Simulation summary

## zinc-blende CdS (space group F-43m), Ni on Cd's site, in the growth that favours it most, with chemical potentials relative to the elements of -0.14 eV for Ni and -0.75 eV for Cd
r2SCAN with HSE06 band edges results
remark: a lower state may be missing; not checked against measurements
formation energy with Fermi level at valence band top (charge +2): 0.91 eV

## HfO2 (space group Pca21), interstitial Mg, in the growth that favours it most, with chemical potentials relative to the elements of -0.31 eV for Mg
r2SCAN with HSE06 band edges results
remark: a lower state may be missing; not checked against measurements
formation energy with Fermi level at valence band top (charge +2): -4.73 eV
formation energy with Fermi level at valence band top (charge 0): 5.09 eV
formation energy with Fermi level in mid gap: 1.36 eV

## α-TeO2 (space group P41212), Ta on Te's site, in the growth that favours it most, with chemical potentials relative to the elements of -7.03 eV for Ta and 0 eV for Te
r2SCAN with HSE06 band edges results
remark: not checked against measurements
formation energy with Fermi level at valence band top (charge +1): -0.51 eV
formation energy with Fermi level at valence band top (charge 0): 2.15 eV
formation energy with Fermi level at valence band top (charge -1): 4.61 eV
formation energy with Fermi level in mid gap: 1.57 eV

## rutile TiO2 (space group P4_2/mnm, No. 136), N-for-O substitution, optimal growth conditions for doping, N at -1.03 eV and O at -3.54 eV on a chemical-potential scale where the pure elements are 0
r2SCAN with HSE06 band edges results
remark: an unsure finite-size correction; not checked against measurements
formation energy with Fermi level at valence band top (charge +5): -4.20 eV

## hexagonal La2O3, Ni-for-La substitution, optimal growth conditions for doping, Ni at -1.12 eV and La at -7.03 eV on a chemical-potential scale where the pure elements are 0
r2SCAN with HSE06 band edges results
remark: not checked against measurements
formation energy with Fermi level at valence band top (charge +3): -1.00 eV
formation energy with Fermi level at valence band top (charge +2): -0.31 eV
formation energy with Fermi level at valence band top (charge +1): 1.08 eV
formation energy with Fermi level at valence band top (charge 0): 2.10 eV
formation energy with Fermi level at valence band top (charge -1): 4.00 eV
formation energy with Fermi level at valence band top (charge -2): 7.38 eV

## FeSi-type RuSi (space group P213), interstitial Zn, in the growth that favours it most, with chemical potentials relative to the elements of -0.05 eV for Zn
r2SCAN with HSE06 band edges results
remark: an unsure finite-size correction; a lower state may be missing; not checked against measurements
formation energy with Fermi level at valence band top (charge +2): 3.71 eV
formation energy with Fermi level at valence band top (charge +1): 4.13 eV
formation energy with Fermi level in mid gap: 4.46 eV

## sinoite (Si2ON2), Ni-for-Si substitution, optimal growth conditions for doping, Ni at -0.02 eV and Si at -1.69 eV on a chemical-potential scale where the pure elements are 0
r2SCAN with HSE06 band edges results
remark: not checked against measurements
formation energy with Fermi level at valence band top (charge +1): 4.91 eV
formation energy with Fermi level at valence band top (charge 0): 5.57 eV
formation energy with Fermi level at valence band top (charge -1): 7.12 eV
formation energy with Fermi level at valence band top (charge -2): 10.90 eV
formation energy with Fermi level in mid gap: 3.81 eV

## HfZrO4 (space group Cmmm, No. 65), Ta interstitial defect, at the chemical-potential limit giving the lowest formation energy, Δμ(Ta) = 0 eV (elemental reference)
r2SCAN with HSE06 band edges results
remark: a lower state may be missing; an unsure finite-size correction; not checked against measurements
formation energy with Fermi level at valence band top (charge +5): -14.05 eV
formation energy with Fermi level at valence band top (charge +4): -10.83 eV
formation energy with Fermi level in mid gap: -0.80 eV